Q: What does optB86b-vdW on r²SCAN geometries give for an Ag<sub>Ru</sub> center in tetragonal Al<sub>3</sub>Ru<sub>2</sub> (No. 139) (remark: not checked against measurements)?
A: The Ag impurity formation energy, referenced to bulk Ag and bulk Ru is 1.41 eV.

Q: What does r²SCAN+rVV10 give for the polar orthorhombic Pca21 phase of HfO<sub>2</sub> with sulfur on 6.25% of the anion sites (variable-cell relaxation to zero stress, Hf<sub>32</sub>O<sub>60</sub>S<sub>4</sub> supercell)?
A: The mean Born dynamical charge of Hf is 5.22 e, the mean Born dynamical charge of O is -2.65 e and the mean Born dynamical charge of S is -1.95 e.

Task: estimate the HSE06 result for Cl on O's site in amorphous In-Ga-Zn oxide (In:Ga:Zn = 3:1:1) (at an O site originally bonded to Ga at 1.83 Å, In at 2.07 Å, In at 2.20 Å, Fermi level at the conduction band minimum, against ½Cl2 and ½O2) (remark: a learned potential made the glass; not checked against measurements; one site in one model; includes a lasting rearrangement of the glass).
Answer: E^f (q = +1) 0.66 eV

Q: What does r²SCAN+rVV10 give for a lone B ad-atom on Ag(100) (remark: the saddle lies beneath the surface)?
A: The minimum adatom–Ag distance at the TS of the lowest-barrier hop is 2.10 Å, the adatom height at the transition state of the easiest hop, relative to the clean surface's outermost atom is -0.37 Å, the q<sub>Bader</sub> at the saddle point of the easiest hop is -0.04 e and the abs(μ<sub>spin</sub>) on the adatom (Hirshfeld, easiest-hop saddle) is 0.00 μ_B.

Q: What does PBEsol give for the band of the O-H stretch of hydrogen-bonded OH bonded to two Hf (the lower in wavenumber of 2 such; one mode per cell) at the reacting site after the step O-H* + MoF6 → O-MoF5* + HF on hydroxylated monoclinic HfO<sub>2</sub>(-111) slab carrying 2.3 bridging and 2.3 terminal OH groups per square nanometer (computational cell 1.3 nm² in area) (remark: not checked against measurements; other bonds also changed, which the equation doesn't show; the product may have lower forms)?
A: The infrared intensity I<sub>⊥</sub> (per cell, field perpendicular to the surface plane) is 40 km/mol.

Task: estimate the r2SCAN result for an O atom (bonded to 3 In and 1 Zn at 2.03 to 2.27 Å) in amorphous indium gallium zinc oxide with an atomic ratio of In:Ga:Zn = 3:2:1 (defect-free quenched configuration #8) (remark: such values missed their lab check; a learned potential made the glass).
Answer: C_Q (e²qQ/h) of ¹⁷O 2.54 MHz and EFG tensor asymmetry 0.69

Q: What does rev-vdW-DF2 give for NH<sub>2</sub> on Me-amd-precovered Rh(111) (2.5 Me-amd/nm²) (1.57 nm² cell, Me-amd: N,N'-dimethylacetamidinate)?
A: The Bader charge on the adsorbate (net) is -0.28 e, the change in work function due to adsorption is -0.09 eV and the highest harmonic vibrational frequency of the adsorbate is 3402 cm⁻¹.

Task: estimate the PBEsol with a finer k-mesh on r²SCAN+rVV10 geometries result for a short-circuited ZrN(111)/ZrO<sub>2</sub>(001)/ZrN(111) capacitor with a polar Pca2_1 film and Zr-terminated electrodes (8 cation layers thick, ZrN (NaCl structure) strained to the film's in-plane lattice, single-domain state, abrupt interfaces, polarization zero at cubic fluorite) (remark: the same calculation in HSE06 missed its lab check; the electrode is strained by up to 6.2%; a band edge is near the Fermi level in r2SCAN+rVV10, so carriers may spill into the film; electrons in the film probably pin an interface's barrier).
Answer: conduction-band offset from the electrode Fermi level (P away from the interface) 0.65 eV and n-type SBH (polarization into the interface) 0.15 eV

Task: estimate the rev-vdW-DF2 result for a bilayer of HfSSe (S-Hf-Se from the bottom) on HfSSe (Se-Hf-S from the bottom) in AcB AcB stacking (sites lettered from the bottom, anions in capitals) (remark: not checked against measurements; sensitive to the choice of valence shells).
Answer: E<sub>rel</sub> (reference: AcB CbA stacking) -26.00 meV per unit cell and van der Waals gap (distance between facing atomic planes) 2.954 Å

Q: What does PBEsol at r²SCAN's lattice give for a Be<sub>In</sub>-O<sub>P</sub> pair in zinc-blende indium(III) phosphide (No. 216) (charge +2, Cs symmetry, local vibrational mode: the 2nd highest of 8 found about its light atoms)?
A: The harmonic frequency calculated in the 64-atom host supercell with one k-point is 781 cm⁻¹.

Task: estimate the r2SCAN result for layered hexagonal (held flat) AlN with Y on 33.3% of the cation sites (clamped to the wurtzite phase's (0001) plane at -2% biaxial strain, one quasi-random Al32Y16N48 cell) (remark: the same calculation in HSE06 missed its lab check).
Answer: computed energy gap (counting any defect levels) 2.47 eV

Q: What does PBE0-D3(BJ)//ωB97X-D3(BJ) give for the gas-phase silylation WO2Cl2 + SiH2Cl2 → WO2(SiHCl2)Cl + HCl (remark: not checked against measurements)?
A: The enthalpy of the singlet transition state relative to the separated reactants at 298 K is 154.0 kJ/mol.

Q: What does r2SCAN give for an O atom (bonded to 1 Ga and 3 Zn; 2.89 Å from the defect) at an O vacancy (charge +2; the missing O was bonded to 1 In, 1 Ga and 1 Zn; nearest metals Zn at 1.9 Å, In at 2.2 Å, Zn at 2.5 Å, Ga at 3.1 Å and Zn at 3.4 Å) in a-InGaZnO<sub>4</sub> model prepared by cooling at 270 K/ps (remark: not checked against measurements; a learned potential made the glass; includes a lasting rearrangement of the glass; without the cell's charged background, about 0.2 eV higher per unit of positive charge; with the core hole its sign may differ)?
A: The initial-state O 1s binding energy relative to the average for oxygen in the defect-free film is -0.02 eV and the initial-state chemical shift of the O 1s XPS binding energy from the same atom's defect-free value is 0.08 eV.

Task: estimate the HSE06-D3(BJ)//r²SCAN+rVV10 result for the reaction OH* + AcOH → OAc* + H2O (surface group's replacement) on hydroxylated wurtzite ZnO(0001) with 5.6 bridging OH/nm² (slab model with a 1.08 nm² lateral cell) (remark: not checked against measurements; the polar slab has an unscreened field; the product isn't quite the equation's).
Answer: E(separated products) − E(separated reactants) -1.05 eV, E<sub>rxn</sub> with the gaseous product still adsorbed, relative to the separated reactants -2.21 eV and desorption energy of the gaseous product 1.16 eV

Task: estimate the HSE06-D3(BJ) result for the band of the symmetric N-H stretch of NH2 bonded to Hf (one mode per cell) at the reacting site after the step O-HfBr3* + NH3 → O-HfBr2(NH2)* + HBr (earlier: HfBr4 binds at O-H and loses Br as HBr) on α-cristobalite SiO2(101) with 4.9 single silanols per nm² (1.6 nm² cell) (remark: the product may have lower forms).
Answer: mean bond length ⟨r⟩ of the stretching bonds 1.012 Å

Q: What does HISS give for an Au<sub>Cd</sub> center in zinc-blende cadmium telluride (spin-polarized, total moment 1 μB at charge state 0 and 0 μB at charge state -1) (remark: such barriers missed their lab check, and real ones can be far lower)?
A: The classical thermal barrier for electron capture from the 1D configuration-coordinate model, starting charge state 0 is 1.90 eV and the nonradiative hole capture barrier in the Marcus approximation, charge state -1 before capture is 0.08 eV.

Q: What does optB86b-vdW on r²SCAN geometries give for vacancy-assisted Os migration in hexagonal AlTa<sub>2</sub>C (No. 194) (substitutional on the Al site, paired with V_Al) (remark: the same calculation in r2SCAN missed its lab check)?
A: The activation energy for diffusion with a frozen-in vacancy concentration is 1.03 eV.

Task: estimate the DD-RSH-CAM result for an Al<sub>i</sub> center in antimonselite (antimony triselenide) (remark: a lower state may be missing; this method missed its lab check).
Answer: (3+/+) defect level above the top of the valence band 0.69 eV and (3+/+) defect level below the bottom of the conduction band 0.68 eV

Q: What does r2SCAN give for an O atom (bonded to 2 In, 1 Ga and 1 Zn; 3.74 Å from the defect) at interstitial H (charge -1; as a hydroxyl; nearest metals Ga at 2.4 Å, In at 2.5 Å, Ga at 2.7 Å, Zn at 2.7 Å and In at 2.7 Å) in amorphous In-Ga-Zn oxide (In:Ga:Zn = 2:1:1) (remark: not checked against measurements; a learned potential made the glass; metals trap two of the electrons, and in HSE06 such forms are almost never as stable as charge +1; includes a lasting rearrangement of the glass; without the cell's charged background, about 0.2 eV higher per unit of positive charge; with the core hole its sign may differ)?
A: The initial-state O 1s binding energy relative to the average for oxygen in the defect-free film is 0.45 eV and the initial-state chemical shift of the O 1s XPS binding energy from the same atom's defect-free value is 0.00 eV.

Task: estimate the PBEsol result for RP-phase Sr<sub>5</sub>Ti<sub>4</sub>O<sub>13</sub> co-doped with 1 La and 1 Na at the Sr site per 2 f.u. (lowest-energy arrangement among those sampled, no residual stress, space group P1, a ≤ b on the ideal Ruddlesden-Popper lattice) (remark: not checked against measurements; functionals disagree on whether it's polar; the cell is polar, so this may be a frozen ferroelectric's response; its symmetry isn't settled; includes local shifts around the defects).
Answer: ionic polarization P<sub>ion</sub> (nominal charges) 6.7 μC/cm²

Task: estimate the r²SCAN on HSE06 geometries result for a vacancy of N next to interstitial H in BN (F-43m) (charge +1, spin 1/2, about C3v symmetry).
Answer: integrated spin density summed over all B sites 0.73 electrons, integrated spin density summed over all H sites 0.16 electrons and integrated spin density summed over all N sites 0.11 electrons

Q: What does PBEsol on HSE06 geometries give for an Al<sub>Zr</sub>-N<sub>O</sub> pair in HZO (No. 7) (polar orthorhombic phase, Hf and Zr in alternate (001) planes, charge +3, spin 1/2, on the O site with 1 Hf and 2 Zr at a mean 2.11 Å, about C1 symmetry, nucleus: Al with 4 O at 1.79 to 1.90 Å, 1 N at 1.94 Å, 1 Hf at 2.92 Å and 1 Zr at 2.92 Å, part of the defect, 1.94 Å from the atom with the most spin)?
A: The ²⁷Al C<sub>Q</sub> is 12.4 MHz and the spin-up minus spin-down electron count in the atom's Voronoi cell is 0.018 electrons.

Task: estimate the HSE06 result for a near-interface oxygen vacancy in the a-Al<sub>2</sub>O<sub>3</sub>/ZnO(11-20) stack (1.7 Å deep in the a-Al<sub>2</sub>O<sub>3</sub> layer measured from interface 1, bonded to 3 Al) (remark: one site in one model).
Answer: net magnetic moment (spin only) in charge state +2 0.00 μ_B and R<sub>min</sub>(Al-Al) across the vacancy (charge +2) 3.90 Å

Q: What does r²SCAN on r²SCAN+rVV10 geometries give for an O atom (bonded to O, and to Ga of the surface) of intact adsorbed O3 on clean In<sub>0.5</sub>Ga<sub>0.5</sub>As(110) (adsorption density 0.69 nm⁻²) (remark: the alloy is an ordered stand-in; at best metastable, as a reacted form is lower; less sure, as electrons probably drifted into a level that the hole pulls down)?
A: The final-state Bader charge of O, including the core-hole charge is -0.33 e and the ΔN<sub>Bader</sub> of the adsorbate (core-hole state minus ground state, overestimates charge transfer) is 0.51.

Q: What does r²SCAN+rVV10 give for the reaction Si-O + H2S → Si-SH + H-O of one molecule with one Si-O bond in organosilicate glass (SiCOH) with one methyl group to three Si (modelled as Si30C10O55H30) (at one 1.63 Å bond picked for a low transition state, with the attacked Si bonded to 4 O, and the leaving O to 2 Si at an angle of 126° to the bond, at the transition state) (remark: the glass is a bond-switching model)?
A: The imaginary frequency ω<sub>i</sub> of the unstable mode in an otherwise rigid glass is 827 cm⁻¹, the distance of the departing oxygen atom from the attacked silicon atom is 1.86 Å, the internuclear distance r between the attacked silicon and the sulfur of the attacking molecule is 2.40 Å, the S(molecule)–H(transferred) distance is 1.61 Å and the separation between the departing oxygen and the hydrogen being transferred is 1.23 Å.

Q: What does RPBE on rescaled rev-vdW-DF2 geometries give for Zr substituted for one Ti atom 0.2 Å below the TiN(100) surface (remark: the same calculation in rev-vdW-DF2 missed its lab check on pure metals)?
A: The E<sub>sub</sub> (Zr replacing Ti, solid Zr and Ti as references) is -0.12 eV and the segregation energy ΔE<sub>seg</sub> referenced to a like site 4.2 Å beneath the surface (negative values favour this site) is -0.56 eV.

Task: estimate the ωB97X-D3(BJ) result for the product complex of the gas-phase ligand exchange RuHCl(CO)3 + SiH4 → RuH2(CO)3 + SiH3Cl (singlet).
Answer: ruthenium–chlorine distance for the bond that the reaction cleaves 4.11 Å, Mayer bond order (MBO) of the Ru–Cl bond cleaved during the reaction 0.03, silicon–hydrogen distance for the bond that the reaction cleaves 2.20 Å, Mayer bond order (MBO) of the Si–H bond cleaved during the reaction 0.14, Ru-H internuclear distance for the bond formed in going from reactants to products 1.63 Å and Ru-H Mayer bond order (bond formed by the reaction) 0.71

Q: What does LAK ΔSCF on r²SCAN geometries give for amorphous In-Ga-Zn oxide (In:Ga:Zn = 1:3:6) (defect-free, quenched sample 8) (remark: such values missed their lab check; a learned potential made the glass)?
A: The shift in mean XPS binding energy difference (O 1s − In 3d), referenced to crystalline In<sub>2</sub>O<sub>3</sub> is 0.27 eV, the shift of the average ΔBE (O 1s − Ga 2p) from its value in crystalline β-Ga<sub>2</sub>O<sub>3</sub> is -0.21 eV and the shift in mean XPS binding energy difference (O 1s − Zn 2p), referenced to crystalline ZnO is -0.28 eV.

Q: What does r2SCAN give for the 11 O atoms (those within 4 Å of the defect) at an O vacancy holding one H (charge +1; as H on metal; the missing O was bonded to 3 Zn; nearest metals Zn at 1.7 Å, Zn at 1.8 Å, Zn at 2.7 Å, Zn at 2.9 Å and Zn at 3.2 Å) in amorphous In-Zn-O with In:Zn = 1:2 (remark: not checked against measurements; a learned potential made the glass; without the cell's charged background, about 0.2 eV higher per unit of positive charge)?
A: The initial-state contribution to the mean oxygen 1s binding-energy shift from the same atoms in the absence of the defect is -0.07 eV.

Task: estimate the r²SCAN ΔSCF on r²SCAN+rVV10 geometries result for an Al atom (in C2H6Al; bonded to 2 C, and to 2 S of the surface) of the adsorbed product of the step S-H* + AlMe3 → S-AlMe2* + CH4 on zinc-blende ZnS(110), with one H2S for each top Zn, a third of them split into SH and H (coverage 0.82 per nm²) (remark: not checked against measurements; the surface is metastable, as it has a lower form; the product may have lower forms).
Answer: ΔBE(Al 2p3/2) vs. Al bonded to 3 C in AlMe3(g) -1.43 eV, initial-state Al 2p3/2 chemical shift relative to Al bonded to 3 C in gaseous trimethylaluminum (AlMe3) 0.32 eV and core-hole screening contribution to the Al 2p3/2 BE shift, referenced to Al bonded to 3 C in gaseous Al(CH3)3 -1.75 eV

Q: What does ωB97M-V//ωB97X-D3(BJ) give for the product complex of the gas-phase protolysis Pt(CH3)3Cp + HCOOH → Pt(HCOO)(CH3)3 + CpH (singlet) (remark: not checked against measurements)?
A: The enthalpy minus the summed enthalpies of the isolated reactants, all at 298 K is -25.4 kJ/mol.

Task: estimate the ωB97X-D3(BJ) result for the gas-phase protonolysis TS for SiH<sub>2</sub>I<sub>2</sub> + CH<sub>3</sub>CH<sub>2</sub>OH → SiH<sub>2</sub>IOCH<sub>2</sub>CH<sub>3</sub> + HI (singlet PES).
Answer: magnitude of the imaginary wavenumber 37 cm⁻¹ and overall charge on the first reactant's atoms by Hirshfeld (stockholder) partitioning -0.28 e